Calculated properties

## (110)-oriented Al5Ir4Nb surface (P4/mmm, #123), slab thickness = 8.4 Å
PBEsol results
work function: 4.86 eV

## Mn2Ir, (010) film, about 7 Å thick
HSE06 results
remark: not the ground state; doubtful
work function: 4.03 eV

## MoNb, (110)-oriented slab, roughly 9 Å in thickness, outermost Nb sites occupied by W
PBEsol results
work function: 4.67 eV

## (100)-oriented Ga2LaZn5 surface (Immm, #71), slab thickness = 10.1 Å
HSE06 results
work function: 4.14 eV

## V3CrSe8 (R-3m), sheet, 2 layers
SCAN+rVV10 results
work function: 5.58 eV

## (10-10)-oriented InNiY surface (P-62m, #189), slab thickness = 6.4 Å
PBEsol results
work function: 3.09 eV

## (100)-oriented Cu2LuSi2 surface (I4/mmm, #139), slab thickness = 3.9 Å
r²SCAN results
work function: 4.16 eV

## (100)-oriented Au2BiCu2Sn surface (I4mm, #107), slab thickness = 6.3 Å
HSE06 results
work function: 4.39 eV

## HfNb2B4 (Immm), (100) surface, 7.9 Å film
r²SCAN results
work function: 4.02 eV

## (11-20)-oriented S2SeY4 surface (R-3m, #166), slab thickness = 7.7 Å
PBEsol results
work function: 2.90 eV

## (100)-oriented ordered Ta0.125Nb0.875 surface (I4/mmm, #139), slab thickness = 9.2 Å
HSE06 results
work function: 4.72 eV

## (110)-oriented Pt2Ta surface (I4/mmm, #139), slab thickness = 7.2 Å
r²SCAN results
work function: 4.87 eV

## SrN (strontium mononitride) (C2/m, #12), (001)-oriented surface, slab thickness = 19.9 Å
r²SCAN+D3(BJ) results
work function: 1.70 eV

## Y2CuO4 (Cmce), (110) surface, 7.4 Å film
HSE06 results
work function: 4.55 eV

## (010)-oriented AuSe5Y6 surface (C2/m, #12), slab thickness = 18.2 Å
PBEsol results
work function: 2.92 eV

## Sr5CaZn4 (P4/mmm), (110) surface, 8.2 Å film
r²SCAN results
work function: 2.72 eV

## (11-20)-oriented As2CrSc surface (R-3m, #166), slab thickness = 3.8 Å
LDA results
work function: 4.31 eV

## (001)-oriented Au2Y surface (I4/mmm, #139), slab thickness = 4.5 Å
vdW-DF3-opt2 results
work function: 4.76 eV

## (100)-oriented FeNi surface (P4/nmm, #129), slab thickness = 3.7 Å
PBEsol results
work function: 4.41 eV

## (010)-oriented AsHgSbSn3 surface (P2_1/m, #11), slab thickness = 4.1 Å
HSE06 results
remark: doubtful
work function: 4.42 eV

## (010)-oriented Ru2Si4Zr3 surface (C2/m, #12), slab thickness = 8.0 Å
HSE12 results
work function: 4.30 eV

## Ta2WMn, (100) film, about 9 Å thick ({110} on the underlying cubic axes), with Re for the outermost Mn
PBEsol results
work function: 4.88 eV

## GaMnSn, (001)-oriented slab, around 12 Å in thickness
PBEsol results
work function: 4.68 eV

## (001)-oriented In3Pt2Y2 surface (C2/m, #12), slab thickness = 13.6 Å
r²SCAN results
work function: 4.05 eV

## PdAl2 (Fm-3m), (110) surface, 18.7 Å film
PBEsol results
work function: 4.50 eV

## (100)-oriented Si4W3 surface (I4/mmm, #139), slab thickness = 4.8 Å
PBEsol results
work function: 4.69 eV

## Ag4Au, (110)-oriented slab, roughly 9 Å in thickness, a {210} face of the cubic parent, outermost silver substituted with indium
PBEsol results
work function: 4.19 eV

## Y2PdGa2 (C2/m), (010) surface, 6.4 Å film
r²SCAN results
work function: 3.78 eV

## Ir2CoZn, (100) film, about 9 Å thick, with Mn for the outermost Co
PBEsol results
remark: doubtful
work function: 4.98 eV

## (100)-oriented Al8Ti surface (I4/mmm, #139), slab thickness = 8.6 Å
MVS results
work function: 4.28 eV

## (10-10)-oriented GaHf2N surface (P6_3/mmc, #194), slab thickness = 11.0 Å
r²SCAN results
work function: 3.96 eV

## (110)-oriented Ca3Ga4Si2 surface (C2/m, #12), slab thickness = 7.8 Å
rMS-RPBEl results
work function: 3.84 eV